Simulation summary

With rev-vdW-DF2, we obtain for atomic H adsorbed on Si-terminated tetragonal MoSi2(112) precovered with 5.6 I per nm² (1.24 nm² cell) (remark: this method missed its lab check on clean surfaces; the surface itself rearranges; the search may have missed a lower arrangement of the layer) an E_form (ref. H2(g)) of -0.20 eV and a coverage-induced change in adsorption energy from the clean surface (positive if weaker) of 0.33 eV.
Calculations on CHCHC(C)CHCH adsorbed on the Si-terminated HfSi(210) surface (b < c < a) with rev-vdW-DF2 (remark: this method missed its lab check) yield a ΔE_form (ref. CH4(g) and H2(g)) of 6.98 eV.
Calculations on COOH adsorbed on Mo(110) precovered with 1.1 PhMe per nm² (A = 1.75 nm²) with rev-vdW-DF2 (remark: this method missed its lab check on clean surfaces) yield a formation energy referenced to gas-phase H2O, CH4 and H2 of 0.52 eV.
With HISS, we obtain for interstitial-type O defect near the boundary of non-crystalline Al2O3 on non-crystalline In3GaZn2O8 (1.5 Å deep in amorphous Al2O3 measured from interface 2, site bonded to 2 O for charge +2 and to 2 Al + 1 Ga for charge -2, Fermi level at the VBM of amorphous In3GaZn2O8, O2 molecules as reservoir) (remark: one site in one model; the defect moves or rebonds away from this site; its depth differs with its charge; not checked against measurements) a formation energy of the defect with charge q = -2 of 4.52 eV.
Calculations on an O vacancy near the interface of SiO2 on Si0.75Ge0.25(110) strained to Si (2-coordinate site (bonded to Si) in a-SiO2, 5.1 Å away from interface 1, electron chemical potential at the Si0.75Ge0.25 VBM, O2 molecules as reservoir) with HISS (remark: one site in one model; the carrier is trapped on other atoms nearby; its rebonding leaves an atom further out short of a bond; the defect moves or rebonds away from this site; not checked against measurements) yield a formation energy of the defect with charge q = +1 of 6.96 eV.
Calculations on atomic H adsorbed on Al/Ni-terminated NiAl(110) precovered with 2.4 dmap per nm² (1.64 nm² cell, dmap: 1-dimethylamino-2-propoxide) with optB88-vdW//rev-vdW-DF2 (remark: the same calculation in rev-vdW-DF2 missed its lab check on clean surfaces; the layer rearranges into a lower form than its reference) yield an E_form (ref. H2(g)) of -0.30 eV.
With RPBE//rev-vdW-DF2, we obtain for HCOO adsorbed on Ru(0001) precovered with 2.5 acac per nm² (1.59 nm² cell, acac: acetylacetonate) (remark: the same calculation in rev-vdW-DF2 missed its lab check on clean surfaces) a formation energy referenced to gas-phase H2O, CH4 and H2 of 1.72 eV.
With RPBE//rev-vdW-DF2, we obtain for SiCH3 adsorbate on RhSi(011) in the MnP structure type (axis setting b < a < c), Si-terminated and precovered with 13.9 F atoms per nm² (A = 1.58 nm²) (remark: the same calculation in rev-vdW-DF2 missed its lab check on clean surfaces; the surface itself rearranges; the layer rearranges into a lower form than its reference; an adsorbed state may be short-lived; the search may have missed a lower arrangement of the layer; may include a further rebuilding of the surface; the layer is metastable) a formation energy referenced to gas-phase CH4, SiH4 and H2 of 1.49 eV and a coverage-induced change in adsorption energy from the clean surface (positive if weaker) of 1.58 eV.